formula; symmetry; system; method; work function φ [eV]
TaRhP(010) surface; Pnma; 7.5 Å thick; rev-vdW-DF2; 4.87
Ir3Pt(11-20) surface; R-3m; 5.5 Å thick; DFT-PBEsol; 5.19
Rh2Ge; -; (100) film, film thickness ~11 Å; HSEsol; 4.65
Ta5W4Pt(110) surface; P4/mmm; 6.9 Å thick; DFT-PBEsol; 4.83